DFT results

According to PET-MAD-S 1.6+D3(BJ) (machine-learned potential), AlB7P8 (Pmm2, #25) has a lowest optical phonon at the zone centre (negative if imaginary) of -153.3 cm⁻¹.
At the HSE03 level, ordered W0.25Mo0.75S2 (Cm, #8) shows a computed band gap of 1.17 eV.
According to PBE, ordered Sc0.5Al0.5N (C2/m, #12) (ε_biax = -1.6% in the (010) plane) has a hole mass (harmonic mean over directions) of 0.421 m_e, an energy relative to the unstrained cell of 8.757 meV/atom and a mean in-plane stress, positive in tension of -8.519 GPa.
According to PBE+D3, In5SbAs4 (Cm) (remark: doubtful: it includes the strain energy of another functional's geometry) has a formation energy of -0.22 eV per atom.
According to PBEsol, TiBi2AlO6 (R-3, #148) (ε_biax = +1.2% in the (0001) plane) has a volume of 11.6 Å³ per atom.
At the r2SCAN level, NiZnGe2O6 (C2/c) shows a largest spin moment on one atom of 1.700 μB.
At the PET-MAD-S 1.6 (machine-learned potential) level, Ca2AgSn (Amm2, #38) (remark: doubtful: it relaxed to a cell whose proportions differ from the given one's by over 8%) shows a formation energy of -0.53 eV per atom.
According to SevenNet-0 (machine-learned potential), VB (vanadium monoboride) (Fm-3m, #225) has a shear modulus (Hill average) of 107.2 GPa, a Young's modulus (Hill average) of 281.0 GPa, an elastic constant C11 of 659.1 GPa, an elastic constant C12 of 41.33 GPa, an elastic constant C44 of 42.72 GPa and a Poisson's ratio (Hill average) of 0.311.
At the CHGNet 0.3.0 (machine-learned potential) level, Nb3Sb (Pm-3n) (-2.4% biaxial strain in the (001) plane) shows an energy relative to the unstrained cell of 15.96 meV/atom and a mean in-plane stress, positive in tension of -6.121 GPa.
According to PET-OMat-S (machine-learned potential), HfRh3 (Pm-3m, #221) has a bulk modulus of 218 GPa.
According to rev-vdW-DF2, AlBN2 (Pmmn, #59) (at 3 gigapascals) has a longest distance from N to its first shell of neighbours of 1.539 Å and a change in volume of -5.196 %.
At the PBE+D3(BJ) level, ordered TiI1.5Br1.5 (Pm, #6) (at the lattice parameters of Zr2I3Br3) shows a mean distance to the nearest neighbour of 2.655 Å and a mean distance from the Ti site to its 8 nearest neighbours of 2.807 Å.
According to GW (G0W0 from PBEsol), cubic perovskite barium zirconate (ε_biax = -3% in the (001) plane) has a computed band gap of 4.67 eV. Experimentally, unstrained BaZrO3 (cubic perovskite, Pm-3m) has a band gap of 5.3 eV.
According to r²SCAN+D3(BJ), MoReS4 (Pm) (-1% uniaxial strain along [100]) has a longest distance from S to its first shell of neighbours of 2.439 Å and a mean transverse strain of 0.261 %.
According to PBE, Ca4ZnO5 (I4/m) has a volume of 13.4 Å³ per atom.
According to HSE06@PBE, InGaAl2O6 (Cm) (+3% biaxial strain in the (100) plane) has a computed smallest direct gap of 4.493 eV.